| crystal | case | functional | remark | result |
|---|---|---|---|---|
| rutile TiO2 supercell (8 formula units) containing 1 interstitial H plus 1 Al substituting for Ti | lowest arrangement found, (110) film at 0% biaxial strain, space group P1, the ideal rutile cell's axes a ≤ b, single domain at 0 K and fixed strain | LDA | the same calculation in r2SCAN+rVV10 missed its lab check; the cell is polar, so this may be a frozen ferroelectric's response; undoped rutile TiO2 comes out much too soft | ⟨ε_s⟩ 118; out-of-plane static dielectric constant 155; static relative permittivity along the a axis 100; total (electronic + ionic) dielectric constant along b 131; c-axis static κ 123 |
| HfO2 in the tetragonal P42/nmc structure with Al replacing 6.25% of the cations, charge-balanced by vacancies on 1.56% of the O sites | clamped to the polar phase's (111) plane at +3% biaxial strain, in its own lowest orientation, one quasi-random Hf30Al2O63 cell | r²SCAN+rVV10 | this method missed its lab check; the tetragonal cell is distorted, and is tetragonal only on average | direction-averaged clamped-strain static permittivity 36.6; static ε_zz at fixed strain, z along the film normal and the fourfold axis at about 55° to z 26.8; minimum principal value of the static relative permittivity tensor at fixed strain 18.6; middle principal static relative permittivity at fixed strain 31.5; maximum principal value of the clamped static dielectric tensor (constant strain) 59.9 |
| layer-doped Pca21 ZrO2 (La cation fraction 6.25%, adjacent cation planes parallel to the ab plane filled in succession, charge compensated by vacancies on 1.56% of the O sublattice) | stress-free, Zr30La2O63 cell | r²SCAN+rVV10 | - | direction-averaged clamped-strain static permittivity 26.4; static dielectric constant for E ∥ a (long axis), clamped cell 23.3; static relative permittivity ε_r along the b axis at constant strain 27.1; polar-axis (c) static dielectric constant, strain-clamped 28.7 |
| rutile TiO2 with 1 S for O in 8 formula units | stress-free, space group Cm, the ideal rutile cell's axes a ≤ b, single domain at 0 K and fixed strain | LDA | the same calculation in r2SCAN+rVV10 missed its lab check; the cell is polar, so this may be a frozen ferroelectric's response; undoped rutile TiO2 comes out much too soft | ⟨ε_s⟩ 87.8; static relative permittivity along the a axis 66.4; total (electronic + ionic) dielectric constant along b 68.8; c-axis static κ 128 |
| P21/c ZrO2 with 3.12% of the cations replaced by Lu and 3.12% by Nb | stress-free, one quasi-random Zr30LuNbO64 cell | LDA | - | direction-averaged clamped-strain static permittivity 19.8; minimum principal value of the static relative permittivity tensor at fixed strain 16.0; middle principal static relative permittivity at fixed strain 20.7; maximum principal value of the clamped static dielectric tensor (constant strain) 22.6 |
| anatase TiO2 supercell of 8 formula units with 1 In substituting for Ti and 1 F for O | lowest arrangement found, stress-free, space group Cmm2, the ideal anatase cell's axes a ≤ b, single domain at 0 K and fixed strain | PBEsol | the same calculation in r2SCAN+rVV10 missed its lab check | ⟨ε_s⟩ 52.2; static relative permittivity along the a axis 46.7; total (electronic + ionic) dielectric constant along b 85.2; c-axis static κ 24.8 |
| Hf0.5Zr0.5O2:C (Pca2₁, C on 6.25% of cation sites) | stress-free, one quasi-random Hf15Zr15C2O64 cell | r2SCAN | - | direction-averaged clamped-strain static permittivity 22.2; static dielectric constant for E ∥ a (long axis), clamped cell 19.9; static relative permittivity ε_r along the b axis at constant strain 22.6; polar-axis (c) static dielectric constant, strain-clamped 24.2 |
| t-phase ZrO2 (P42/nmc) with 12.5 cation % Si filled layer by layer into adjacent cation planes stacked along [100] of the polar phase | stress-free, Zr28Si4O64 cell | HSE06 | the same calculation in r2SCAN+rVV10 missed its lab check; the tetragonal cell is distorted, and is tetragonal only on average | direction-averaged clamped-strain static permittivity 28.7; minimum principal value of the static relative permittivity tensor at fixed strain 19.0; middle principal static relative permittivity at fixed strain 32.2; maximum principal value of the clamped static dielectric tensor (constant strain) 34.7 |
| t-phase (P42/nmc) Hf0.5Zr0.5O2 with Nb dopants on 12.5% and compensating vacancies on 3.12% of the cation sublattice | stress-free, one quasi-random Zr14Hf13Nb4O64 cell | r2SCAN | the same calculation in r2SCAN+rVV10 missed its lab check; the tetragonal cell is distorted, and is tetragonal only on average; linear only in small fields | direction-averaged clamped-strain static permittivity 60.2; minimum principal value of the static relative permittivity tensor at fixed strain 20.5; middle principal static relative permittivity at fixed strain 51.1; maximum principal value of the clamped static dielectric tensor (constant strain) 108.9 |
| P21/c monoclinic phase of Hf0.5Zr0.5O2 with Er dopants at 12.5% of cation sites and charge-neutralizing O vacancies at 3.12% of sites | stress-free, one quasi-random Hf14Zr14Er4O62 cell | r²SCAN+rVV10 | - | direction-averaged clamped-strain static permittivity 18.1; minimum principal value of the static relative permittivity tensor at fixed strain 15.5; middle principal static relative permittivity at fixed strain 18.5; maximum principal value of the clamped static dielectric tensor (constant strain) 20.1 |
| Pca2₁ ZrO2 with 6.25% Sc on cation sites, compensated by vacancies on 1.56% of O sites | (111) film at -1% biaxial strain, one quasi-random Zr30Sc2O63 cell | r2SCAN | not checked against measurements | direction-averaged clamped-strain static permittivity 24.7; ε_⊥ (static, normal to the film plane, fixed strain) 24.9; mean high-frequency relative permittivity 4.98; static dielectric constant for E ∥ a (long axis), clamped cell 21.0; static relative permittivity ε_r along the b axis at constant strain 25.9; polar-axis (c) static dielectric constant, strain-clamped 27.3 |
| m-HfO2 (P21/c) | clamped to the polar phase's (111) plane at +3% biaxial strain, in its own lowest orientation | r²SCAN+rVV10 | not checked against measurements | direction-averaged clamped-strain static permittivity 18.6; out-of-plane static permittivity at fixed strain, long axis about 55° and twofold axis about 55° from the film normal, with the normal inside the obtuse monoclinic angle 18.9; mean high-frequency relative permittivity 4.69; minimum principal value of the static relative permittivity tensor at fixed strain 15.1; middle principal static relative permittivity at fixed strain 19.4; maximum principal value of the clamped static dielectric tensor (constant strain) 21.1 |
| P21/c monoclinic phase of Hf0.5Zr0.5O2 with Lu dopants at 18.8% of cation sites and charge-neutralizing O vacancies at 4.69% of sites | stress-free, one quasi-random Hf13Zr13Lu6O61 cell | LDA | - | direction-averaged clamped-strain static permittivity 17.8; minimum principal value of the static relative permittivity tensor at fixed strain 15.8; middle principal static relative permittivity at fixed strain 18.0; maximum principal value of the clamped static dielectric tensor (constant strain) 19.7 |
| (Y,Ti):HfO2, tetragonal P42/nmc, 6.25% Y plus 3.12% Ti cation-site substitution with compensating vacancies on 1.56% of O sites | stress-free, one quasi-random Hf29Y2TiO63 cell | LDA | the same calculation in r2SCAN+rVV10 missed its lab check | direction-averaged clamped-strain static permittivity 37.6; minimum principal value of the static relative permittivity tensor at fixed strain 22.5; middle principal static relative permittivity at fixed strain 42.3; maximum principal value of the clamped static dielectric tensor (constant strain) 47.9 |
| ZrO2 in the tetragonal P42/nmc structure with Ba replacing 3.12% of the cations, charge-balanced by vacancies on 1.56% of the O sites | clamped to the polar phase's (111) plane at 0% biaxial strain, in its own lowest orientation, one quasi-random Zr31BaO63 cell | LDA | the same calculation in r2SCAN+rVV10 missed its lab check; linear only in small fields | direction-averaged clamped-strain static permittivity 45.3; static ε_zz at fixed strain, z along the film normal and the fourfold axis at about 55° to z 44.8; minimum principal value of the static relative permittivity tensor at fixed strain 23.0; middle principal static relative permittivity at fixed strain 54.3; maximum principal value of the clamped static dielectric tensor (constant strain) 58.5 |
| P21/c Hf0.5Zr0.5O2 co-doped with 3.12% La and 3.12% Al on the cation sublattice, charge-compensated by vacancies on 1.56% of O sites | stress-free, one quasi-random Hf15Zr15LaAlO63 cell | r²SCAN+rVV10 | - | direction-averaged clamped-strain static permittivity 19.1; minimum principal value of the static relative permittivity tensor at fixed strain 16.1; middle principal static relative permittivity at fixed strain 20.2; maximum principal value of the clamped static dielectric tensor (constant strain) 21.0 |